DFT results

Calculations on the etch step (*N)2(*NH)SiH + H2O(g) → (*N)2(*NH)Si(OH) + H2(g) (H2O replacing H) on β-Si3N4(0001) with 6.0 × 10¹⁴ NH2/cm² and 6.0 × 10¹⁴ NH/cm² (1.50 nm² cell) with transition-state theory on HSE06-D3(BJ)//r2SCAN+rVV10 with a CCSD(T) cluster correction (remark: r2SCAN+rVV10 missed its lab check on barriers) yield a log10 of the forward rate per vacant site (s⁻¹) from the gas at a reactant partial pressure of 1 Torr and 25 °C of -27.5, a log10 of the forward rate per vacant site (s⁻¹) from the gas at a reactant partial pressure of 1 Torr and 250 °C of -14.7, a log10 of the forward rate per vacant site (s⁻¹) from the gas at a reactant partial pressure of 1 Torr and 600 °C of -7.8, a log10 k (k in s⁻¹, reaction from the adsorbed state, 25 °C) of -25.0, a log10 k (k in s⁻¹, reaction from the adsorbed state, 250 °C) of -8.7 and a log10 k (k in s⁻¹, reaction from the adsorbed state, 600 °C) of 0.0.
With transition-state theory on HSE06-D3(BJ)//r2SCAN+rVV10, we obtain for the reaction Si3H8(g) + H* → SiH3* + Si2H6(g) (exchange with a surface group; the molecule's Si atom gives one of its own H atoms to the leaving group, and takes the surface's) at a surface Si atom on Si(001) surface with a 2×1 surface unit cell and H termination (2.36 nm² cell) (remark: not checked against measurements) a log10 of the rate in s⁻¹ per unoccupied site for gas-phase reactant at 1 Torr crossing the barrier at 400 °C of -8.2, a log10 of the rate in s⁻¹ per unoccupied site for gas-phase reactant at 1 Torr crossing the barrier at 600 °C of -6.1, a log10 of the rate in s⁻¹ per unoccupied site for gas-phase reactant at 1 Torr crossing the barrier at 800 °C of -4.6, a log10 of the rate in s⁻¹ per unoccupied site for gas-phase reactant at 1 Torr crossing the barrier at 1000 °C of -3.6, a log10 of the surface reaction rate constant in s⁻¹, starting from the adsorbed state, at 400 °C of -0.9 and a log10 of the surface reaction rate constant in s⁻¹, starting from the adsorbed state, at 600 °C of 2.2.